Mg5In (space group Amm2), (100) surface, 8.1 Å film
functional: r2SCAN+SOC
remark: doubtful
DOS within ~0.2 eV of EF: 0.341 states/eV per atom

La2Ni2Ga (space group C2/c)
functional: DFT (PBEsol)
DOS within ~0.2 eV of EF: 0.701 states/eV per atom
isotropic shear modulus μ (Hill approximation): 28.92 GPa
isotropic Young's modulus in the Voigt–Reuss–Hill (VRH) scheme: 77.64 GPa
Poisson's ratio from the Hill-averaged bulk and shear moduli: 0.342
polycrystalline longitudinal sound velocity: 3.922 km/s
polycrystalline shear wave velocity: 1.920 km/s

titanium tin tantalum sulfide TiSnTaS6 (space group Cm, no. 8), isolated sheet, 2-layer
functional: r2SCAN+rVV10+SOC
DOS within ~0.2 eV of EF: 0.288 states/eV per atom

PtPd3 intermetallic (space group P-6m2, no. 187), (11-20) slab, 4.1 Å thick layer
functional: hybrid DFT (HSE06)
DOS within ~0.2 eV of EF: 1.221 states/eV per atom

hafnium chromium nitride Hf2CrN3 (space group I4/mmm, no. 139), (001) slab, 19.7 Å thick layer
functional: r2SCAN+rVV10
DOS within ~0.2 eV of EF: 0.259 states/eV per atom
spin polarization P close to the Fermi level: 10.43 %
largest local spin magnetic moment μ_spin: 3.096 μB

scandium palladium germanide ScPd7Ge2, film, in (100) orientation,, around 8 Å in thickness, indices relative to the ordered structure's axes, outermost Pd exchanged for Ni
functional: hybrid DFT (HSE06)
remark: doubtful: the cells may differ in a second way, such as a distortion that only some of them made, so their differences needn't come from the stated change
DOS within ~0.2 eV of EF: 0.344 states/eV per atom

CaYPd4Al2 intermetallic (space group P-6m2, no. 187), (11-20) slab, 4.3 Å thick layer
functional: DFT (r2SCAN)
remark: doubtful
DOS within ~0.2 eV of EF: 0.546 states/eV per atom

RuCoNi2 (space group P-6m2), (11-20) surface, 6.4 Å film
functional: DFT (PBEsol)
DOS within ~0.2 eV of EF: 1.519 states/eV per atom
spin polarization P close to the Fermi level: -43.27 %
largest local spin magnetic moment μ_spin: 1.916 μB

vanadium cobalt nickel silicide VCo2NiSi5 (space group P3m1, no. 156)
functional: vdW-DF-C09
DOS within ~0.2 eV of EF: 0.248 states/eV per atom

WRh2Co intermetallic (space group Ama2, no. 40)
functional: hybrid DFT (HSE06)
DOS within ~0.2 eV of EF: 0.400 states/eV per atom
spin polarization P close to the Fermi level: 27.92 %
largest local spin magnetic moment μ_spin: 1.933 μB

Ca2AlSi (space group Amm2), (010) surface, 11.1 Å film
functional: r2SCAN+D3(BJ)-ATM
DOS within ~0.2 eV of EF: 0.389 states/eV per atom

Si3C (space group Cmcm, no. 63), (001) slab, 10.0 Å thick layer
functional: DFT (PBEsol)
DOS within ~0.2 eV of EF: 0.264 states/eV per atom

lanthanum ruthenium phosphide LaRu2P2 (space group I4/mmm, no. 139)
functional: DFT (LDA)
DOS within ~0.2 eV of EF: 0.508 states/eV per atom

Mg3Pd2In intermetallic (space group P4/mmm, no. 123)
functional: DFT (PBEsol)
DOS within ~0.2 eV of EF: 0.327 states/eV per atom

Ti2Ni intermetallic (space group I4/mcm, no. 140), (100) slab, 11.9 Å thick layer
functional: BEEF-vdW
DOS within ~0.2 eV of EF: 1.579 states/eV per atom

Ru4Ni3 (space group C2/m), (100) surface, 8.5 Å film
functional: DFT (PBEsol)
DOS within ~0.2 eV of EF: 1.427 states/eV per atom

MoCu5 intermetallic (space group P4/mmm, no. 123), (110) slab, 3.6 Å thick layer
functional: DFT (PBEsol)
DOS within ~0.2 eV of EF: 0.588 states/eV per atom

scandium vanadium boride ScV2B6 (space group P6/mmm, no. 191), (10-10) slab, 4.5 Å thick layer
functional: DFT (r2SCAN)
DOS within ~0.2 eV of EF: 0.537 states/eV per atom

Ag3Al (space group P-6m2), (11-20) surface, 7.2 Å film
functional: DFT (r2SCAN)
DOS within ~0.2 eV of EF: 0.267 states/eV per atom

palladium nickel germanide PdNi2Ge2 (space group Pm, no. 6)
functional: hybrid DFT (HSE06)
DOS within ~0.2 eV of EF: 0.312 states/eV per atom

barium calcium antimonide BaCaSb (space group P4/nmm, no. 129), (100) slab, 12.3 Å thick layer
functional: optB86b-vdW
DOS within ~0.2 eV of EF: 1.150 states/eV per atom

CaHg2 intermetallic (space group P6/mmm, no. 191), (11-20) slab, 4.9 Å thick layer
functional: DFT (r2SCAN)
remark: doubtful
DOS within ~0.2 eV of EF: 0.742 states/eV per atom

ordered LaIn0.5Ga0.5 (space group P4/mmm, no. 123), (110) slab, 5.4 Å thick layer
functional: MS-PBEl
remark: doubtful
DOS within ~0.2 eV of EF: 0.758 states/eV per atom

YbSn3 intermetallic (space group Pm-3m, no. 221)
functional: DFT (PBEsol)
remark: doubtful
DOS within ~0.2 eV of EF: 0.258 states/eV per atom
average Fermi velocity: 7.428 10⁵ m/s